Calculated properties

r2SCAN+U gives FeGa2O4 (I41/amd) a net magnetic moment μ of 0.0 Bohr magnetons per atom.
r2SCAN predicts that YScO2 (R-3m, no. 166) has an optical absorption per unit volume of a small spherical particle in water between 400 and 700 nm of 35 μm²/μm³ and an optical absorption per unit volume of a small spherical particle in water between 700 and 1350 nm of 6.8 μm²/μm³.
r2SCAN+U predicts that RbAcCoO4 (P2_1/m, no. 11) has a volume per atom of 19 Å³/atom.
HSE06 gives EuCuSb (P6_3/mmc, no. 194) a computed E_gap of 0.0 eV.